DFT results

* interstitial H near the interface of Si3N4 on the polar faces of Al0.25Ga0.75N, in the amorphous Si3N4 layer adjoining the N face of Al0.25Ga0.75N, (000-1), 0.1 Å away from interface 2, the +1 charge state binding to 1 N, the -1 state to 1 Si: HSE06 (remark: one site in one model; a metastable level; the H stays a proton, with its electrons on the stack's own atoms; this method missed its lab check; includes rebonding) vertical charge transition level above the Al0.25Ga0.75N VBM (charge -1 → 0) 0.95 eV, reorganization energy in the final charge state, q = -1 → 0 1.72 eV, ΔQ = (Σ m_i ΔR_i²)^½ between charge states 0 and -1 3.2 amu^½ Å